Computed values

With HSE06 hybrid DFT, we obtain for an Al substitutional on Ge next to a H interstitial in alpha-quartz germanium(IV) oxide (charge +1, spin 1/2, about C1 symmetry, nucleus: Ge with 4 O at 1.73 to 1.74 Å, 3.56 Å from the atom with the most spin) (remark: HSE06, which gave the structure, may spread the hole too far; the isotropic part lacks core polarization) a principal ⁷³Ge hyperfine value (smallest in size) of 0.93 MHz, a principal ⁷³Ge hyperfine value (middle in size) of 1.07 MHz and a principal ⁷³Ge hyperfine value (largest in size) of 1.11 MHz.
With HSE06 hybrid DFT, we obtain for a Co interstitial in zinc-blende Si₀.₅Ge₀.₅ in F-43m, #216 (an ordered alloy, charge +1, spin 1, about Td symmetry, nucleus: Ge with 4 Si at 2.40 to 2.44 Å and 1 Co at 2.81 Å, 2.81 Å from the atom with the most spin, mean of 6 alike) (remark: the isotropic part lacks core polarization) a principal ⁷³Ge hyperfine value (smallest in size) of -3.98 MHz, a principal ⁷³Ge hyperfine value (middle in size) of -4.46 MHz and a principal ⁷³Ge hyperfine value (largest in size) of -4.70 MHz.
Calculations on a Ge substitutional on Al next to a H interstitial in w-aluminium nitride (charge +1, spin 1/2, about Cs symmetry, nucleus: Ge with 4 N at 1.87 Å, part of the defect, 2.52 Å from the atom with the most spin) with HSE06 hybrid DFT (remark: this charge is never the stable one; the isotropic part lacks core polarization) yield a principal ⁷³Ge hyperfine value (smallest in size) of -2.85 MHz, a principal ⁷³Ge hyperfine value (middle in size) of -3.11 MHz and a principal ⁷³Ge hyperfine value (largest in size) of -3.78 MHz.
With HSE06 hybrid DFT, we obtain for an As-vacancy complex in α-germanium (at the measured lattice, charge 0, spin 1/2, about Cs symmetry, nucleus: Ge with 4 Ge at 2.44 to 2.49 Å, 5.85 Å from the atom with the most spin, mean of 2 alike) (remark: probably depends on the cell's size; sensitive to the k-mesh; rough, as it's sensitive to the k-mesh; the isotropic part lacks core polarization) a principal ⁷³Ge hyperfine value (smallest in size) of -7.17 MHz, a principal ⁷³Ge hyperfine value (middle in size) of -7.43 MHz and a principal ⁷³Ge hyperfine value (largest in size) of -14.0 MHz.